Simulation summary

With PBE, we obtain for the (110) surface of HfZrO4 (I41/a) (5.4 Å film) a mean distance to the nearest neighbour of 2.066 Å, a distance between the film's outermost nuclei of 4.778 Å and a shortest distance between two atoms of 1.950 Å. Calculations on a thin film exposing the (110) face of NiFe (approx. thickness 10 Å, Ru instead of the outermost Fe) with PBEsol yield a mean distance to the nearest neighbour of 2.443 Å, a height between the outermost atoms of 8.866 Å and a distance from a replaced site to the nearest atom of the rest of the film of 2.486 Å. Calculations on a thin film exposing the (110) face of ordered Sc₀.₅In₀.₅N (~9 Å slab cut parallel to {100} of the cubic parent structure, with Al occupying the outermost Sc sites) with PBEsol yield a mean distance to the nearest neighbour of 2.159 Å, a height between the outermost atoms of 6.949 Å and a distance from a replaced site to the nearest atom of the rest of the film of 1.937 Å. Calculations on the (11-20) surface of KSn2AsBr2 (P-6m2) (8.3 Å film) with PBEsol yield a mean distance to the nearest neighbour of 2.917 Å, a distance between the film's outermost nuclei of 7.169 Å and a shortest distance between two atoms of 2.772 Å. With PBE, we obtain for Ti₂NbN₃ (010) (Immm) (8.6 Å thick film) a mean distance to the nearest neighbour of 2.089 Å, a distance between the film's outermost nuclei of 6.647 Å and a shortest distance between two atoms of 2.032 Å. Calculations on the (11-20) surface of ErTlSeTe (R3m) (4.3 Å film) with PBE yield a mean distance to the nearest neighbour of 2.884 Å, a distance between the film's outermost nuclei of 2.707 Å and a shortest distance between two atoms of 2.719 Å. Calculations on ordered Hf₀.₅Ti₀.₅O₂ (010) (P2₁2₁2) (7.6 Å thick film) with r²SCAN yield a mean distance to the nearest neighbour of 1.912 Å, a distance between the film's outermost nuclei of 6.665 Å and a shortest distance between two atoms of 1.804 Å. Calculations on a sheet of BiSbSTe2 (R3m) (2 layers) with PBE+D3(BJ) yield a mean distance to the nearest neighbour of 2.925 Å, a height between the outermost atoms of 16.93 Å and a mean spacing of the layers of 9.726 Å. With r2SCAN+D3(BJ), we obtain for a nanosheet of 24H-cadmium diiodide (1 ML) a mean distance to the nearest neighbour of 3.004 Å, a height between the outermost atoms of 3.454 Å and a lattice constant a of 4.258 Å. Calculations on a nanosheet of MnBiSbTe₄ (R3m) (2-layer stack) with PBE+D3(BJ) yield a mean distance to the nearest neighbour of 2.947 Å, a height between the outermost atoms of 24.10 Å and a mean spacing of the layers of 13.39 Å. With PBE, we obtain for TiTaSi₂ (100) (Immm) (7.1 Å thick film) a mean distance to the nearest neighbour of 2.570 Å, a distance between the film's outermost nuclei of 5.435 Å and a shortest distance between two atoms of 2.532 Å. Calculations on the (100) surface of LaCu2Si2 (I4/mmm) (4.2 Å film) with PBE yield a mean distance to the nearest neighbour of 2.498 Å, a distance between the film's outermost nuclei of 2.076 Å and a shortest distance between two atoms of 2.367 Å.